DFT results

isolated Li⁰–Pd⁰ atom pair, lowest state found, φ defined by V(r) = (Z_1Z_2e²/4πε_0r)φ(r) / scalar-relativistic r²SCAN (remark: not checked against measurements) / screening function φ(0.8 Å) 0.0249 / screening function φ(0.9 Å) 0.0170 / screening function φ(1 Å) 0.0114 / screening function φ(1.1 Å) 0.00749 / screening function φ(1.2 Å) 0.00482 / screening function φ(1.3 Å) 0.00298
an isolated pair of neutral Cd and Tl atoms, lowest electronic state found, the interaction energy over the bare nuclei's repulsion / scalar-relativistic r²SCAN (remark: not checked against measurements) / screening function φ(0.9 Å) 0.00832 / screening function φ(1 Å) 0.00591 / screening function φ(1.1 Å) 0.00424
an isolated pair of neutral Mn and Co atoms, lowest electronic state found, the interaction energy over the bare nuclei's repulsion / scalar-relativistic r²SCAN (remark: not checked against measurements; r2SCAN's free Co atom has a configuration that isn't the lowest in CCSD(T)) / screening function φ(0.8 Å) 0.0143 / screening function φ(0.9 Å) 0.00939 / screening function φ(1 Å) 0.00601 / screening function φ(1.1 Å) 0.00376 / screening function φ(1.2 Å) 0.00234 / screening function φ(1.3 Å) 0.00148
an isolated pair of neutral S and Ti atoms, lowest electronic state found, the interaction energy over the bare nuclei's repulsion / scalar-relativistic r²SCAN (remark: not checked against measurements) / screening function φ(0.15 Å) 0.356 / screening function φ(0.2 Å) 0.272 / screening function φ(0.25 Å) 0.218 / screening function φ(0.3 Å) 0.176 / screening function φ(0.35 Å) 0.140 / screening function φ(0.4 Å) 0.113